r2SCAN run on Sr2Sb2O2S3 [C2/m], -2.4% biaxial strain in the (001) plane finished: longest S–X distance (X = first-shell neighbor) = 3.351 Å, strain along the (001) plane normal = 1.413 %
BEEF-vdW run on MoW2N6 [C222] finished: G_Hill = 20.83 GPa, isotropic Young's modulus in the Voigt–Reuss–Hill (VRH) scheme = 58.42 GPa, maximum phonon frequency at Γ (simulation cell) = 1141 cm^-1, mixing enthalpy with respect to P6422 WN2 and P6422 MoN2 = 3.019 meV/atom, Poisson's ratio from the Hill-averaged bulk and shear moduli = 0.402, aggregate compressional wave velocity VP = 5.160 km s⁻¹
PBEsol run on Pb2Sn2HgS5 [No. 8], (010) biaxial strain, ε∥ = +1.5%, ε⊥ = 0 finished: lowest zone-center optical phonon frequency (negative if imaginary) = 21.63 cm^-1
r2SCAN run on TaRuCoZn [No. 216] finished: density of states within about 0.2 eV of the Fermi energy = 0.129 states/eV per atom
HSE06+D3(BJ) run on Au2P2Se3O [No. 8] finished: Debye temperature ΘD from the average sound velocity = 183.6 K
PBEsol run on NbRhIr2 [No. 123] finished: lowest zone-center optical phonon frequency (negative if imaginary) = 140.4 cm^-1, 300 K lattice-scattering resistivity in the basal plane = 7.649 uOhm cm, e-ph resistivity at 300 K (I ∥ c) = 8.221 uOhm cm, electron-phonon coupling strength λ = 0.229, electron mean free path λ (300 K) = 16.73 nm
PBEsol run on BaCdPt2In [No. 22] (remark: doubtful: it relaxed to a cell whose proportions differ from the given one's by over 8%) finished: single-crystal elastic constant C33 = 137.9 GPa, single-crystal elastic constant C44 = 25.24 GPa, Poisson's ratio from the Hill-averaged bulk and shear moduli = 0.377, aggregate compressional wave velocity VP = 3.283 km s⁻¹, aggregate shear-wave velocity VS = 1.457 km s⁻¹, Debye temperature ΘD from the average sound velocity = 171.5 K
vdW-DF3-opt2 run on Pd2AgSn [No. 123] finished: density of states within about 0.2 eV of the Fermi energy = 0.445 states/eV per atom